tetragonal Ir2GeB2 (I4/mmm)
functional: PET-OMAD-S (machine-learned potential)
cell volume per atom: 11.5 Å³ per atom

tetragonal Rh2CaSi2 (I4/mmm), gallium-for-silicon substitution (Ga_Si), on 1 of 10 sublattice sites
functional: PET-MAD-S 1.6 (machine-learned potential)
energy of substitution: 0.50 eV

tetragonal Ga2IrRuSr (I-4m2)
functional: r2SCAN+SOC
remark: doubtful: it includes the strain energy of another functional's geometry
formation energy from the elements: -0.45 eV/atom

monoclinic AgScSrTe3 (P21/m)
functional: HSE06
formation energy from the elements: -1.32 eV/atom

orthorhombic CuMgCa3Se5 (Imm2)
functional: r²SCAN
theoretical E_gap: 0.00 eV

Si7C3Ge4 (P1), Sn substituting for Si (site 6 of 7), 1 in 14
functional: r2SCAN+SOC
DOS within ~0.4 eV of EF: 0.059 states/eV per atom

TiS5 (Cmcm)
functional: HSE06+D3(BJ)
formation energy from the elements: -0.78 eV/atom

TaWSe3Te (Imm2), neutral Se vacancy (site 2 of 3), 24-atom cell
functional: r2SCAN+rVV10
DOS within ~0.4 eV of EF: 0.425 states/eV per atom

cubic AuCr2Se4 (Fd-3m)
functional: HSE06
DOS within ~0.4 eV of EF: 0.274 states/eV per atom
spin polarization near the Fermi level: 23.96 %
largest atomic spin magnetic moment: 3.150 μB

TiVO4 (Pmc21)
functional: BEEF-vdW
DOS within ~0.4 eV of EF: 0.149 states/eV per atom
spin polarization near the Fermi level: 89.45 %
largest atomic spin magnetic moment: 0.978 μB

orthorhombic CoNbTe2 (Cmce)
functional: r2SCAN+D3(BJ)
formation energy from the elements: -0.36 eV/atom

rhombohedral Zn3Ba4 (R-3m), neutral vacancy on the barium sublattice (V_Ba) (7-fold site), supercell size: 28 atoms
functional: PBEsol
DOS within ~0.4 eV of EF: 1.044 states/eV per atom

rhombohedral GaMn (R-3m)
functional: HSE06
remark: doubtful: it includes the strain energy of another functional's geometry
formation energy from the elements: 0.23 eV/atom

monoclinic MgBa5 (C2/m), (100) facet, t_film = 20.5 Å
functional: r2SCAN+D3(BJ)
DOS within ~0.2 eV of EF: 1.513 states/eV per atom

tetragonal Sn7Fe5 (I4mm), aluminum-for-tin substitution (Al_Sn) (site 1 of 3), on 1 of 21 sublattice sites
functional: r²SCAN
DOS within ~0.4 eV of EF: 0.516 states/eV per atom
spin polarization near the Fermi level: -17.32 %
total spin magnetic moment of the cell: 35.92 μB
largest atomic spin magnetic moment: 2.677 μB

monoclinic NbTaAl2O8 (Cm)
functional: r²SCAN
formation energy from the elements: -3.15 eV/atom

Cu2Ag, slab model of the (11-20) surface, approx. thickness: 8 Å, orientation: {211} (parent cubic basis), substitution: Al for outermost Ag
functional: r²SCAN
remark: doubtful
E_vac − EF: 4.42 eV

K5F4Cl (R-3m), neutral K vacancy (site 2 of 3), 40-atom cell, from the pure elements
functional: r²SCAN
formation enthalpy: 5.41 eV

monoclinic ordered NbAs0.25P0.75 (Pc), neutral vacancy on the arsenic sublattice (V_As), vs. pure elements, 32 atoms/cell
functional: vdW-DF3-opt2
remark: doubtful: it includes the strain energy of another functional's geometry
formation enthalpy: 3.87 eV

HfAuN (I4/mmm)
functional: r²SCAN
formation energy from the elements: -1.29 eV/atom

cubic Cs2PoI6 (Fm-3m), (111) facet, t_film = 13.5 Å
functional: r2SCAN+rVV10
E_vac − E_CBM: 4.13 eV

tetragonal GaFe2Ti3 (P4/mmm), (110) facet, t_film = 6.2 Å
functional: r²SCAN
E_vac − EF: 4.47 eV

Ti2CoAl2 (I4mm), neutral Al vacancy (12-fold site), 25-atom cell
functional: LDA
DOS within ~0.4 eV of EF: 0.955 states/eV per atom

rhombohedral InHgPSe (R3m), gallium-for-indium substitution (Ga_In), 14.3% Ga-doped
functional: r²SCAN
theoretical width of the largest electronic gap close to EF: 0.256 eV
theoretical occupied-unoccupied gap: 0.256 eV

monoclinic AgPdO2 (P2/m), (001) facet, t_film = 8.4 Å
functional: r²SCAN
mean nearest-neighbour distance: 2.034 angstrom
film thickness t from the outermost nuclear positions: 7.215 angstrom
smallest interatomic separation: 1.986 angstrom

orthorhombic AlGaS3 (Pnma), neutral lithium interstitial defect (Li_i), vs. pure elements, 40 atoms/cell
functional: PET-OMat-S+D3(BJ) (machine-learned potential)
formation enthalpy: -1.73 eV

orthorhombic Ni3RuSi8 (Fmmm), neutral nickel interstitial (Ni_i), supercell size: 24 atoms
functional: revTPSS
DOS within ~0.4 eV of EF: 0.230 states/eV per atom

tetragonal Au2RhSc (P4/mmm), niobium-for-scandium substitution (Nb_Sc), on 1 of 8 sublattice sites
functional: HSE06
energy of substitution: 3.15 eV

tetragonal NbNaK2O4 (I-4), (100) facet, t_film = 8.6 Å
functional: BEEF-vdW
IP: 4.75 eV

tetragonal NiCo2Fe4Mn (I4/mmm), neutral manganese-on-nickel antisite defect (Mn_Ni), vs. pure elements, 32 atoms/cell
functional: PBEsol
formation enthalpy: 0.14 eV

tetragonal In2Se5 (I4/m), (100) facet, t_film = 10.9 Å
functional: BLYP+D3
IP: 5.46 eV

monoclinic Al2PdLaGe (C2)
functional: r²SCAN
DOS within ~0.4 eV of EF: 0.243 states/eV per atom